Relaxed structures from a DFT study of Ge on As's site at the Ga core of the 30° Shockley partial in GaAs (F-43m)

They can include metastable forms and reference structures, such as a clean host or a free molecule. Learned potentials proposed many of the starting structures, and made any amorphous part.

The defect in the dipole's cell (As287Ga288Ge, charge -1), relaxed in r2SCAN:
576
Lattice="21.4436 -19.6645 0.9696 20.3312 19.6645 -0.8532 0 0 16.0337" pbc="T T T"
As 12.495 9.41 -0.361
Ga 28.724 10.223 -0.284
As 17.198 6.133 -0.182
Ga 26.462 6.932 -0.202
As 19.489 9.395 -0.163
As 26.428 9.386 -0.207
Ga 14.831 10.221 -0.233
Ga 21.806 10.208 -0.156
As 14.853 12.677 -0.206
As 21.915 2.85 -0.07
Ga 17.263 3.683 -0.117
Ga 24.223 3.667 -0.094
As 24.154 6.12 -0.149
Ga 19.519 6.943 -0.149
As 21.805 12.662 -0.122
Ga 17.182 13.497 -0.133
Ga 24.114 13.478 -0.149
As 24.137 15.932 -0.075
Ga 22.027 0.398 0.048
As 17.244 15.951 -0.049
Ga 19.573 16.781 -0.02
As 12.97 -0.455 0.143
Ga 15.215 0.416 0.054
Ga 26.863 -2.859 0.237
Ga 12.987 -2.916 0.289
As 31.642 -3.604 0.385
Ga 10.729 -6.305 0.471
Ga 31.613 -6.069 0.491
As 10.757 -3.895 0.477
As 8.392 -7.007 0.597
Ga 6.098 -2.899 0.721
Ga 33.994 -2.752 0.843
As 6.141 -0.425 0.86
Ga 3.901 0.443 0.966
As 41.219 -0.421 1.097
Ga 38.918 0.401 1.156
As 4.218 2.886 1.204
Ge 34.128 -0.363 1.259
Ga 6.578 3.689 1.267
As 6.635 6.146 1.369
Ga 34.495 3.732 1.506
As 34.525 6.183 1.539
Ga 8.98 6.934 1.557
Ga 11.329 10.262 1.617
As 11.428 2.812 1.683
As 32.186 2.994 1.69
As 13.69 6.133 1.722
Ga 29.913 6.993 1.677
As 29.892 9.435 1.697
As 9.583 -0.62 1.765
Ga 13.744 3.678 1.798
As 27.625 6.131 1.793
Ga 16.02 6.948 1.806
As 16.002 9.402 1.785
As 22.963 9.388 1.844
Ga 18.327 10.217 1.839
Ga 25.273 10.2 1.806
As 25.263 12.652 1.836
As 18.435 2.857 1.911
As 25.386 2.853 1.914
Ga 20.749 3.67 1.922
Ga 27.687 3.672 1.854
As 20.682 6.123 1.863
Ga 22.996 6.935 1.855
As 18.338 12.672 1.873
Ga 20.657 13.49 1.893
As 23.219 -0.421 2.05
As 30.023 -0.404 1.971
Ga 25.523 0.399 2.013
As 20.707 15.945 1.975
Ga 23.022 16.775 1.958
As 16.277 -0.414 2.114
Ga 11.766 0.399 2.076
Ga 18.576 0.408 2.07
As 18.724 -16.793 2.207
Ga 21.031 -15.962 2.176
As 21.042 -3.685 2.191
Ga 16.409 -2.867 2.217
Ga 23.356 -2.872 2.192
As 21.104 -13.504 2.251
Ga 16.494 -12.672 2.314
Ga 23.421 -12.686 2.261
As 16.501 -10.219 2.337
As 23.447 -10.229 2.289
Ga 18.809 -9.406 2.292
Ga 25.771 -9.414 2.332
As 18.788 -6.952 2.275
As 25.765 -6.958 2.306
Ga 21.1 -6.138 2.258
As 14.116 -3.703 2.308
As 28.052 -3.679 2.284
Ga 30.376 -2.816 2.304
Ga 32.186 0.623 2.32
Ga 14.155 -6.158 2.353
Ga 28.091 -6.133 2.376
Ga 9.556 -3.009 2.409
As 30.449 -10.257 2.483
Ga 11.877 -9.442 2.469
As 11.861 -6.997 2.497
As 32.796 -6.931 2.531
Ga 7.234 -6.2 2.616
As 7.251 -3.755 2.67
Ga 7.495 0.416 2.747
Ga 35.142 -6.141 2.764
As 35.187 -3.697 2.823
Ga 37.534 -2.882 2.938
As 2.833 -0.424 2.975
Ga 0.546 0.418 3.034
As 37.794 -0.432 3.157
Ga 35.482 0.334 3.18
As 7.796 2.83 3.259
As 35.621 2.84 3.463
Ga 10.169 3.591 3.608
As 10.164 6.075 3.594
Ga 33.38 6.987 3.561
As 12.496 9.408 3.648
Ga 31.09 3.849 3.695
As 31.05 6.267 3.688
Ga 12.493 6.936 3.7
Ga 28.738 10.223 3.721
As 14.928 2.856 3.846
As 28.845 2.859 3.848
As 17.192 6.125 3.827
Ga 26.469 6.944 3.803
As 19.491 9.394 3.844
As 26.433 9.397 3.799
Ga 14.831 10.219 3.781
As 14.851 12.676 3.809
As 21.92 2.852 3.936
Ga 17.256 3.672 3.896
Ga 24.224 3.667 3.912
As 24.162 6.123 3.857
Ga 19.515 6.939 3.86
Ga 21.809 10.21 3.852
As 21.817 12.667 3.884
Ga 17.179 13.492 3.883
Ga 24.13 13.487 3.858
As 24.181 15.947 3.929
Ga 22.062 0.401 4.044
Ga 28.906 0.376 3.991
As 17.234 15.946 3.97
Ga 19.56 16.776 3.995
As 19.766 -0.418 4.065
As 26.618 -0.423 4.068
Ga 15.057 0.412 4.088
As 22.182 -16.783 4.172
Ga 17.567 -15.968 4.231
Ga 24.508 -15.953 4.184
As 17.577 -3.689 4.218
As 24.529 -3.693 4.221
Ga 19.879 -2.869 4.186
As 12.733 -0.434 4.199
As 17.639 -13.506 4.299
As 24.583 -13.497 4.269
Ga 19.945 -12.685 4.264
Ga 26.914 -12.682 4.332
As 19.964 -10.227 4.293
Ga 22.279 -9.411 4.29
As 15.327 -6.962 4.342
As 22.263 -6.956 4.271
Ga 17.63 -6.142 4.28
Ga 24.584 -6.145 4.295
Ga 12.94 -2.883 4.301
Ga 26.849 -2.867 4.252
As 13.049 -10.24 4.44
As 26.95 -10.221 4.35
Ga 15.348 -9.412 4.353
As 29.3 -6.929 4.406
As 31.664 -3.573 4.389
Ga 29.285 -9.401 4.458
Ga 10.67 -6.141 4.489
Ga 31.633 -6.053 4.493
As 10.637 -3.661 4.501
As 8.383 -6.992 4.605
Ga 6.168 -2.901 4.723
Ga 34.054 -2.828 4.834
As 6.419 -0.437 4.818
Ga 32.249 0.651 4.807
Ga 4.091 0.417 4.937
As 41.163 -0.425 5.133
Ga 38.872 0.408 5.197
As 4.249 2.874 5.201
As 34.381 -0.417 5.258
Ga 6.595 3.68 5.26
As 6.647 6.141 5.365
Ga 34.515 3.748 5.474
As 34.533 6.192 5.546
As 32.232 2.968 5.639
Ga 8.987 6.935 5.557
Ga 11.33 10.264 5.623
As 11.386 2.788 5.714
As 13.679 6.115 5.735
Ga 29.904 7.008 5.716
As 29.888 9.446 5.719
Ga 13.724 3.653 5.816
Ga 27.675 3.679 5.832
As 27.618 6.137 5.803
Ga 16.013 6.935 5.816
As 16.002 9.39 5.793
Ga 18.327 10.209 5.847
Ga 25.271 10.196 5.816
As 18.441 2.856 5.917
As 25.377 2.854 5.924
Ga 20.752 3.67 5.929
As 20.684 6.122 5.87
Ga 22.997 6.933 5.86
As 22.962 9.386 5.852
As 25.258 12.646 5.85
As 18.345 12.664 5.879
Ga 20.664 13.487 5.898
As 30.248 -0.344 5.954
Ga 18.595 0.408 6.043
As 20.719 15.943 5.974
Ga 23.034 16.781 5.952
As 16.302 -0.42 6.061
As 23.187 -0.424 6.08
Ga 25.477 0.399 6.055
As 18.716 -16.79 6.219
Ga 21.027 -15.958 6.187
As 21.038 -3.688 6.206
Ga 16.41 -2.872 6.211
Ga 23.35 -2.874 6.205
As 21.1 -13.501 6.261
Ga 16.501 -12.669 6.318
Ga 23.418 -12.677 6.271
As 16.502 -10.218 6.349
As 23.449 -10.221 6.297
Ga 18.809 -9.406 6.303
Ga 25.775 -9.405 6.342
As 18.785 -6.953 6.289
As 25.775 -6.947 6.313
Ga 14.16 -6.161 6.347
Ga 21.097 -6.14 6.27
As 14.118 -3.708 6.286
As 28.077 -3.657 6.286
Ga 30.406 -2.776 6.31
Ga 11.626 0.387 6.273
Ga 11.876 -9.444 6.443
As 11.864 -7.002 6.438
Ga 28.106 -6.117 6.381
As 30.452 -10.254 6.488
As 32.792 -6.927 6.541
Ga 7.228 -6.213 6.635
Ga 9.523 -3.007 6.626
As 7.225 -3.772 6.716
Ga 35.134 -6.14 6.773
As 35.175 -3.683 6.868
As 2.88 -0.417 6.916
Ga 7.352 0.437 6.947
Ga 37.526 -2.874 6.954
Ga 0.589 0.419 6.992
As 37.702 -0.414 7.196
As 9.518 -0.613 7.256
Ga 35.394 0.436 7.316
As 7.759 2.856 7.288
As 35.597 2.897 7.476
Ga 10.148 3.608 7.631
As 10.156 6.086 7.605
Ga 33.372 6.992 7.567
Ga 31.094 3.725 7.672
As 31.069 6.181 7.682
Ga 12.49 6.939 7.708
As 12.496 9.411 7.655
Ga 28.723 10.225 7.735
As 28.819 2.882 7.843
As 17.199 6.13 7.835
Ga 26.46 6.934 7.815
As 26.427 9.387 7.811
Ga 14.833 10.218 7.783
As 14.858 12.677 7.808
Ga 29.002 0.435 7.914
As 14.949 2.853 7.853
As 21.915 2.85 7.948
Ga 17.264 3.681 7.901
Ga 24.221 3.668 7.923
As 24.153 6.121 7.868
Ga 19.52 6.941 7.868
As 19.492 9.394 7.855
Ga 21.808 10.207 7.861
As 21.807 12.661 7.896
Ga 17.189 13.491 7.884
Ga 24.116 13.477 7.868
As 24.139 15.932 7.942
As 26.698 -0.41 8.039
As 17.252 15.946 7.967
Ga 19.582 16.778 7.996
As 19.722 -0.417 8.085
Ga 15.215 0.415 8.071
Ga 22.024 0.398 8.067
As 22.194 -16.784 8.171
Ga 17.575 -15.966 8.244
Ga 24.52 -15.955 8.182
As 17.559 -3.685 8.229
As 24.541 -3.684 8.226
Ga 19.865 -2.868 8.196
As 12.97 -0.455 8.159
As 17.636 -13.505 8.31
As 24.587 -13.499 8.268
Ga 19.945 -12.685 8.275
Ga 26.92 -12.692 8.333
As 19.967 -10.227 8.301
Ga 22.282 -9.409 8.299
As 22.271 -6.954 8.279
Ga 17.617 -6.14 8.291
Ga 24.592 -6.139 8.301
Ga 12.987 -2.916 8.306
Ga 26.863 -2.858 8.252
As 13.027 -10.22 8.449
As 26.952 -10.228 8.356
Ga 15.336 -9.412 8.361
As 15.31 -6.959 8.353
As 29.296 -6.933 8.416
As 31.644 -3.582 8.406
Ga 29.285 -9.406 8.466
Ga 10.729 -6.304 8.488
Ga 31.627 -6.061 8.508
As 10.757 -3.895 8.494
As 8.391 -7.005 8.616
Ga 6.101 -2.9 8.738
Ga 34.004 -2.804 8.869
As 6.145 -0.425 8.878
Ga 3.907 0.444 8.985
As 41.228 -0.423 9.113
Ga 38.933 0.406 9.169
As 4.221 2.887 9.221
As 34.16 -0.364 9.285
Ga 6.581 3.69 9.284
As 6.637 6.147 9.385
Ga 34.493 3.742 9.52
As 34.525 6.187 9.553
Ga 8.982 6.935 9.573
Ga 11.33 10.259 9.633
As 11.428 2.811 9.7
As 32.192 2.993 9.694
As 13.691 6.132 9.738
Ga 29.911 6.993 9.693
As 29.891 9.435 9.715
As 9.585 -0.62 9.782
Ga 13.744 3.677 9.815
As 27.624 6.131 9.811
Ga 16.021 6.946 9.822
As 16.004 9.4 9.8
Ga 25.272 10.2 9.824
As 18.435 2.856 9.929
As 25.386 2.854 9.931
Ga 20.748 3.67 9.94
Ga 27.687 3.673 9.87
As 20.682 6.123 9.881
Ga 22.995 6.935 9.873
As 22.963 9.388 9.862
Ga 18.328 10.215 9.856
As 18.341 12.67 9.891
As 25.264 12.653 9.854
Ga 20.66 13.488 9.91
As 30.043 -0.41 9.976
Ga 25.523 0.4 10.032
As 20.71 15.944 9.994
Ga 23.024 16.775 9.975
As 16.276 -0.415 10.132
As 23.219 -0.421 10.068
Ga 11.767 0.398 10.093
Ga 18.575 0.408 10.089
As 18.73 -16.792 10.223
Ga 21.039 -15.961 10.191
As 21.042 -3.686 10.207
Ga 16.408 -2.867 10.234
Ga 23.355 -2.872 10.209
As 21.105 -13.504 10.268
Ga 16.496 -12.673 10.329
Ga 23.423 -12.685 10.278
As 23.448 -10.228 10.306
Ga 18.808 -9.407 10.308
Ga 25.773 -9.413 10.349
As 18.787 -6.954 10.291
As 25.767 -6.956 10.322
Ga 21.099 -6.139 10.274
As 14.115 -3.703 10.325
As 28.053 -3.678 10.3
Ga 30.379 -2.823 10.338
As 16.5 -10.221 10.352
Ga 14.155 -6.158 10.37
Ga 28.094 -6.133 10.394
Ga 9.556 -3.008 10.426
Ga 32.174 0.651 10.398
As 30.45 -10.255 10.499
Ga 11.875 -9.44 10.485
As 11.86 -6.997 10.514
As 32.795 -6.931 10.55
Ga 7.234 -6.199 10.634
As 7.251 -3.755 10.688
Ga 35.139 -6.147 10.771
Ga 7.497 0.416 10.765
As 35.191 -3.692 10.853
Ga 37.546 -2.888 10.951
As 2.836 -0.424 10.992
Ga 0.55 0.418 11.051
As 37.795 -0.435 11.157
Ga 35.506 0.357 11.245
As 7.797 2.83 11.277
As 35.617 2.852 11.475
Ga 10.17 3.59 11.625
As 10.164 6.074 11.611
Ga 33.379 6.988 11.578
Ga 31.093 3.839 11.715
As 31.052 6.257 11.7
Ga 12.494 6.935 11.716
As 12.496 9.407 11.665
Ga 28.737 10.223 11.738
As 17.192 6.126 11.844
Ga 26.468 6.944 11.82
As 26.433 9.397 11.817
Ga 14.83 10.221 11.791
As 14.848 12.678 11.819
As 14.928 2.856 11.863
As 28.846 2.856 11.864
Ga 17.255 3.672 11.913
Ga 24.224 3.668 11.929
As 24.162 6.123 11.874
Ga 19.514 6.94 11.877
As 19.491 9.394 11.862
Ga 21.808 10.211 11.87
As 21.816 12.667 11.903
Ga 17.177 13.493 11.898
Ga 24.129 13.487 11.875
As 24.181 15.947 11.948
Ga 28.924 0.373 12.008
As 21.92 2.853 11.953
As 17.23 15.947 11.993
Ga 19.557 16.776 12.011
As 19.766 -0.418 12.082
As 26.632 -0.423 12.079
Ga 15.057 0.412 12.105
Ga 22.061 0.401 12.062
As 22.184 -16.783 12.189
Ga 17.577 -15.969 12.247
Ga 24.51 -15.953 12.201
As 17.576 -3.69 12.235
As 24.53 -3.692 12.236
Ga 19.878 -2.87 12.203
As 12.732 -0.434 12.216
As 17.638 -13.507 12.316
As 24.583 -13.497 12.285
Ga 19.946 -12.686 12.281
Ga 26.914 -12.683 12.348
As 19.963 -10.228 12.309
Ga 22.279 -9.411 12.306
As 22.264 -6.957 12.287
Ga 17.63 -6.142 12.297
Ga 24.585 -6.145 12.311
Ga 12.94 -2.883 12.318
Ga 26.85 -2.868 12.27
As 26.95 -10.222 12.367
Ga 15.348 -9.413 12.369
As 15.326 -6.963 12.358
As 29.299 -6.932 12.424
As 31.663 -3.582 12.414
As 13.048 -10.24 12.455
Ga 29.285 -9.404 12.476
Ga 10.67 -6.141 12.506
Ga 31.632 -6.062 12.517
As 10.637 -3.661 12.519
As 8.383 -6.992 12.623
Ga 6.168 -2.901 12.74
As 6.417 -0.437 12.835
Ga 34.051 -2.84 12.869
Ga 32.277 0.637 12.882
Ga 4.09 0.416 12.956
As 41.155 -0.424 13.141
Ga 38.863 0.41 13.223
As 4.248 2.873 13.219
As 34.408 -0.433 13.276
Ga 6.594 3.678 13.277
As 6.645 6.139 13.382
Ga 34.519 3.751 13.506
As 34.533 6.195 13.56
Ga 8.985 6.933 13.574
Ga 11.328 10.26 13.64
As 11.386 2.788 13.732
As 32.236 2.967 13.663
Ga 29.907 7.002 13.73
As 29.89 9.441 13.733
Ga 13.724 3.654 13.833
As 13.678 6.116 13.752
As 27.62 6.136 13.819
Ga 16.011 6.938 13.832
As 15.998 9.395 13.808
Ga 25.271 10.196 13.833
As 18.44 2.857 13.935
As 25.379 2.853 13.94
Ga 20.752 3.67 13.946
Ga 27.678 3.677 13.851
As 20.684 6.123 13.887
Ga 22.997 6.933 13.878
As 22.961 9.386 13.869
Ga 18.325 10.212 13.863
As 25.257 12.646 13.868
As 18.341 12.667 13.896
Ga 20.66 13.489 13.914
As 30.254 -0.358 13.974
As 20.714 15.944 13.991
Ga 23.029 16.781 13.969
As 16.302 -0.42 14.078
As 23.192 -0.424 14.093
Ga 18.594 0.408 14.059
Ga 25.484 0.398 14.068
As 18.716 -16.787 14.238
Ga 21.027 -15.958 14.203
As 21.039 -3.687 14.222
Ga 16.41 -2.872 14.228
Ga 23.351 -2.874 14.221
As 21.1 -13.501 14.278
Ga 16.502 -12.668 14.337
Ga 23.417 -12.677 14.288
As 23.448 -10.221 14.314
Ga 18.81 -9.405 14.32
As 18.786 -6.952 14.305
As 25.773 -6.949 14.33
Ga 21.098 -6.14 14.286
As 14.118 -3.708 14.303
As 28.074 -3.661 14.303
Ga 30.407 -2.796 14.344
Ga 11.625 0.387 14.29
As 16.502 -10.217 14.365
Ga 25.774 -9.407 14.359
Ga 14.16 -6.162 14.364
Ga 28.103 -6.121 14.4
As 30.45 -10.258 14.506
Ga 11.877 -9.445 14.46
As 11.864 -7.003 14.455
As 32.789 -6.934 14.562
Ga 9.522 -3.007 14.643
Ga 7.227 -6.213 14.653
As 7.225 -3.772 14.734
Ga 35.132 -6.143 14.787
As 35.166 -3.7 14.896
As 2.871 -0.416 14.931
Ga 37.509 -2.865 14.973
Ga 0.577 0.418 15.008
Ga 7.351 0.437 14.965
As 37.689 -0.405 15.206
As 9.516 -0.613 15.273
As 7.758 2.856 15.305
Ga 35.37 0.434 15.39
As 35.611 2.905 15.49
Ga 10.147 3.608 15.648
As 10.155 6.086 15.622
Ga 33.375 6.991 15.589
Ga 31.098 3.724 15.706
As 31.071 6.18 15.697
Ga 12.489 6.94 15.725
Ga 29.006 0.433 15.939
As 14.949 2.854 15.87
As 28.82 2.881 15.86
As 19.724 -0.416 16.1
As 26.699 -0.411 16.052
As 22.189 -16.785 16.189
Ga 24.515 -15.957 16.199
As 17.56 -3.685 16.246
As 24.54 -3.684 16.243
Ga 19.865 -2.867 16.212
Ga 17.575 -15.952 16.263
As 17.642 -13.494 16.329
As 24.584 -13.502 16.285
Ga 19.948 -12.679 16.293
Ga 26.917 -12.696 16.35
As 19.969 -10.223 16.319
Ga 22.283 -9.407 16.316
As 22.271 -6.953 16.296
Ga 17.618 -6.139 16.308
Ga 24.591 -6.138 16.318
As 26.947 -10.234 16.373
Ga 15.336 -9.412 16.379
As 15.311 -6.959 16.37
As 29.287 -6.945 16.434
As 13.028 -10.221 16.465
Ga 29.278 -9.413 16.483
